DFT results

r2SCAN+rVV10 gives NH2 adsorbed on bare MgO(100) (coverage 0.71 per nm², intact) a deformation energy of the surface of 0.11 eV, a distortion energy of the adsorbate, E_dist,ads of 0.01 eV, an interaction energy between the distorted adsorbate and distorted surface of -0.80 eV, a ΔEc,nl on adsorption (nonlocal dispersion term) of -0.10 eV, an adsorption-induced change in zero-point energy of 0.11 eV and a highest harmonic vibrational frequency of the adsorbate of 3518 1/cm.
transition-state theory on ωB97M-V//r2SCAN+rVV10 predicts that Ge2H6 adsorbed on Si(100)-(2×1), with one H on each dimer atom (1.18 nm² cell, gas at 10 Pa) (remark: not checked against measurements) has a log10 of the equilibrium fractional coverage by the intact molecule at 250 °C, ignoring reactions of -7.8.
r2SCAN+rVV10//rev-vdW-DF2 gives atomic fluorine adsorbed on iridium (111) with fluorine preadsorbed at 13.6 atoms/nm² (1.03 nm² cell) (remark: the same calculation in rev-vdW-DF2 missed its lab check on clean surfaces) a binding energy to the surface (negative if bound) of -3.45 eV and a change in adsorbate binding energy from the clean surface (positive = weakened, negative = strengthened) of 0.07 eV.
ωB97M-V//ωB97X-D3(BJ) predicts that gaseous CoI (name: cobalt monoiodide) has a spin multiplicity of the lowest electronic state of 3.
LC-ωPBE-D3(BJ)/SMD//B3LYP-D4 predicts that the aqueous reaction CH3C(O)OOH + SiH(SiH3)(OSiH3)2 → CH3COOH + SiH(OSiH3)3 (undissociated molecules at 1 mol/L in pure water, no explicit solvent) (remark: checked against only a few measurements) has a Gibbs free energy change for the reaction at 25 °C of -544.7 kJ mol⁻¹.
r2SCAN+rVV10 on rescaled r2SCAN geometries gives one O atom captured by the Hf monovacancy in HfN [Fm3̄m] (O next to 3 Hf and 4 N, including the vacancy's formation, O taken from H2O with release of H2, removed Hf referred to the pure element) (remark: not checked against measurements; a site further from the vacancy may bind it more) a dissolution energy neglecting zero-point vibrations of 3.11 eV and a solution energy including r2SCAN zero-point energy of 2.92 eV.
transition-state theory on rev-vdW-DF2//r2SCAN+rVV10 gives the reaction O-SiPh(OMe)2* + H2O → O-Si(OH)(OMe)2* + C6H6 (co-reactant's ligand exchange; following O-H* + SiPh(OMe)3 → O-SiPh(OMe)2* + MeOH; the grafted Si is bonded to one O of the surface) on low-cristobalite SiO₂(101) with 4.9 single silanol groups per square nanometre (1.63 nm² cell) (remark: r2SCAN+rVV10 missed its lab check on barriers) a base-10 logarithm of the per-site rate (s⁻¹, per free site) of barrier crossing from the gas at 1 Torr and 100 °C of -16.0, a base-10 logarithm of the per-site rate (s⁻¹, per free site) of barrier crossing from the gas at 1 Torr and 200 °C of -12.3, a base-10 logarithm of the per-site rate (s⁻¹, per free site) of barrier crossing from the gas at 1 Torr and 300 °C of -9.8, a base-10 logarithm of the per-site rate (s⁻¹, per free site) of barrier crossing from the gas at 1 Torr and 400 °C of -8.1, a log₁₀ of the first-order rate constant for reaction from the adsorbed state, in s⁻¹, at 100 °C of -12.8 and a log₁₀ of the first-order rate constant for reaction from the adsorbed state, in s⁻¹, at 200 °C of -7.4.
DFT-LDA gives Be-doped rock-salt MgO (1 Be replacing Mg in 16 formula units) ((111) film at +1% biaxial strain, space group Cm, pseudocubic axes a ≤ b ≤ c, single domain at 0 K and fixed strain) (remark: the same calculation in r2SCAN+rVV10 missed its lab check; r2SCAN+rVV10 misses the rise in permittivity seen in real (Be,Mg)O films) a lowest eigenvalue of ε(0) of 9.88, an intermediate principal value of the static permittivity tensor of 9.99 and a maximum principal static relative permittivity of 10.6.
RPBE gives Cu_2 on O-terminated TiN(111), O filling every site of the next N layer (lowest form found, unreacted with the surface) (remark: the same calculation in r2SCAN+rVV10 missed its lab check; an idealized termination) an energy gain per atom on clustering of isolated adatoms (positive if clustering is favorable) of 0.28 eV, a detachment energy of one atom to an isolated adatom of 0.55 eV, a ΔE per atom relative to bulk metal of 1.68 eV and an average energy per atom needed to remove all atoms of the cluster from the surface to vacuum as free atoms of 1.36 eV.
HSE06 hybrid DFT predicts that Al_Hf–Hᵢ in baddeleyite-type HfO₂ (charge -1, spin 1/2, about C1 symmetry, nucleus: O with 4 Hf at 2.12 to 2.28 Å, 2.16 Å from the atom with the most spin) (remark: this charge is never the stable one) has a principal component of A(¹⁷O) with the smallest absolute value of 2.57 MHz, a ¹⁷O principal hyperfine coupling constant (middle by magnitude) of 3.92 MHz, a principal component of A(¹⁷O) with the largest absolute value of -17.1 MHz and a core spin-polarisation contribution to A_iso(¹⁷O) of 3.90 MHz.
r2SCAN meta-GGA gives an In atom (bonded to 6 O; 3.84 Å from the defect) at an O vacancy (charge 0; the missing O was bonded to 3 In; nearest metals In at 1.3 Å, In at 1.9 Å, In at 2.5 Å, In at 3.6 Å and In at 3.6 Å) in amorphous In-Ga-Zn oxide (In:Ga:Zn = 10:1:1) (remark: not checked against measurements; a learned potential made the glass; includes a lasting rearrangement of the glass; with the core hole its sign may differ) an initial-state In 1s binding energy relative to the average for indium in the defect-free film of 0.28 eV and a defect-induced initial-state shift in the In 1s binding energy of the same atom of 0.16 eV.
PBE0-D3(BJ) gives the gas-phase reaction TiCp2Cl2 + SiH4 → TiCp2HCl + SiH3Cl a modulus of the imaginary harmonic frequency of the transition structure of 126 1/cm, a r‡(Si···H), breaking of 1.556 angstrom, a r‡(Ti···Cl), breaking of 3.259 angstrom, a RTS(Ti-H) for bond formation of 1.823 angstrom and a RTS(Cl-Si) for bond formation of 2.491 angstrom.
DFT (PBEsol) gives hexagonal wurtzite AlN with a cation-site Hf fraction of 8.33% and an anion-site C fraction of 8.33% (stress-free, one quasi-random Al44Hf4C4N44 cell) (remark: the same calculation in r2SCAN+rVV10 missed its lab check) an εxx^∞ (x ⊥ c) of 5.09 and a high-frequency dielectric constant parallel to the c axis of 5.50.
r2SCAN+rVV10 gives a 6-atom Mo cluster on bare C54-TiSi2(001) (unreacted with the surface) (remark: this method missed its lab check; rests on an intact structure that is metastable against reacting with the surface; the program warned about an electronic state; the thin slab distorts; the surface is metastable, as it has a lower form) an energy of the heaped or upright form less the flat-lying form of -0.13 eV.
LDA on r2SCAN geometries gives the I1-type BSF on (0001) in InAs [P6₃mc] (remark: not checked against measurements) a fault energy per unit area of -18.2 mJ/m².
r2SCAN+rVV10 on rescaled r2SCAN geometries predicts that Fᵢ in ZrN [Fm3̄m] (most stable site, F next to 4 Zr and 4 N, F taken from HF with release of H2) (remark: not checked against measurements) has a dissolution energy neglecting zero-point vibrations of 2.50 eV and a solution energy including r2SCAN zero-point energy of 2.48 eV.